First-principles data

(001)-oriented ordered Hf0.5Zr0.5N surface (Pmmn), 16.5 Å slab
functional: PET-OMat-S (machine-learned potential)
γ_surf: 1.47 J m⁻²

fluorite-type CoSi2 (Fm-3m), Sb atom occupying a Si lattice site, substitution level 1/16
functional: DFT-PBEsol
lattice constant a: 5.369 angstrom
avg. dopant–NN distance (4 neighbors): 2.400 angstrom
ΔV_atom/V_atom: 3.255 %

rhombohedral perovskite LaCrO3, Ni atom occupying a Cr lattice site, substitution level 1/6
functional: DFT-PBE
lattice constant a: 5.561 angstrom
unit-cell parameter c: 13.32 angstrom
avg. dopant–NN distance (6 neighbors): 2.055 angstrom
ΔV_atom/V_atom: 0.056 %

Mo3ReS6Se2 (Cm), neutral Mo self-interstitial, 24 atoms per supercell
functional: DFT (LDA)
remark: doubtful: the cells may differ in a second way, such as a distortion that only some of them made, so their differences needn't come from the stated change
N(E) within ~0.4 eV of E_F: 0.355 states/eV per atom

GeIn2Te4 (R-3m)
functional: rev-vdW-DF2
N(E) within ~0.2 eV of E_F: 0.292 states/eV per atom

ordered BiSbSe1.5Te1.5 (Pm), two-dimensional crystal, 1-layer
functional: PBEsol+D3
cleaving energy: 0.51 J m⁻²

(10-10)-oriented SiC surface (P63/mmc), 5.0 Å slab
functional: DFT (LDA)
γ_surf: 3.27 J m⁻²
measured: SiC (hexagonal, P63mc): mean surface energy = 3 J/m²

Sb4Se5S (Pmn21)
functional: r²SCAN+D3(BJ)
theoretical VBM–CBM gap: 1.02 eV

AlCu (Pmmn)
functional: PET-OMat-S (machine-learned potential)
E_form: -0.16 eV/atom
measured: AlCu (C2/m): formation enthalpy = -9.8 kcal/mol, or -0.212 eV/atom (298 K)

Ta2Se (P4/nmm), neutral B interstitial, Ta-rich case, periodic cell with 24 atoms
functional: r²SCAN+D3(BJ)
ΔE_f: 1.00 eV

PbSe, (110)-cut slab, approximately 15 Å thick, with Sn on the outermost Pb sites
functional: DFT (LDA)
theoretical VBM–CBM gap: 0.00 eV

CdSnO3 (Pnma), Cu substituting for Cd, 1 in 8
functional: DFT-PBEsol
net spin magnetic moment per cell: 1 μB
max. atomic spin moment m_s: 0.574 μB

(11-20)-oriented ordered LiCl0.75Br0.25 surface (R-3m), 7.4 Å slab
functional: DFT-PBEsol
theoretical smallest valence-to-conduction band gap at the same k-point: 4.893 eV

SnSi2Ge3 (P3m1)
functional: DFT-PBEsol
lattice constant a: 4.048 angstrom
unit-cell parameter c: 9.958 angstrom

KI, (001)-cut slab, slab thickness of about 10 Å
functional: DFT-PBEsol
ionization energy: 5.71 eV

θ-TaN (P-6m2), (11-20) surface, 5.9 Å film
functional: DFT (LDA)
theoretical VBM–CBM gap: 0.00 eV
measured: bulk TaN (ε, hexagonal B35): band gap = 0 eV (a metal, no gap)